Calculated properties

compound & symmetry & system & functional & remark & result & measured \\
\hline
AgAsSr & No. 194 & Ag-site Cd, dopant: Cd, 25% & GGA-PBEsol & - & calculated gap between filled and empty levels 0.000 eV & - \\
In6AsP2Sb3 & P31m & - & MACE-MPA-0 (machine-learned potential) & - & volume 31.6 Å³/atom & - \\
AlGaP2 & No. 26 & - & GGA-PBEsol & - & volume 20.3 Å³/atom & - \\
Sn2S3Se & Cm & sheet, 2 layers & HSE06@PBE & doubtful & electron affinity 4.89 eV & - \\
(11-20) AsO6PbSb surface & No. 149 & 10.4 Å slab & GGA-PBE & - & surface energy 0.70 J/m2 & - \\
PdPtS2Te2 & - & 2D sheet & HSE06@PBE & - & electron affinity 3.76 eV & - \\
AuPdSn2 & No. 164 & - & PET-MAD-S 1.6 (machine-learned potential) & - & volume 21.4 Å³/atom & - \\
2H graphite (C) & - & substitutional Si dopant (site 1 of 2), sublattice concentration 1/36 & PBE0 & doubtful: the k-points may have missed a band edge, or a crossing of bands & calculated widest gap near the Fermi level 0.716 eV; calculated gap between filled and empty levels 0.716 eV & undoped C (graphite, P63/mmc): band gap 0.0 eV (0 K) \\
Mg3CdZn2O6 & P1 & - & LDA & - & volume 12.3 Å³/atom & - \\
(010) C6LiNa5 surface & No. 44 & 18.2 Å slab & r²SCAN & - & calculated smallest direct gap 3.638 eV & - \\
HfSnO4 & I41/amd & Zr substituting for Hf, 1 in 4 & PBEsol0 & - & calculated widest gap near the Fermi level 4.719 eV; calculated gap between filled and empty levels 4.719 eV & - \\
GaInN3Sc & No. 8 & - & GGA-PBEsol & - & hole mass (harmonic mean over directions) 0.702 m_e & - \\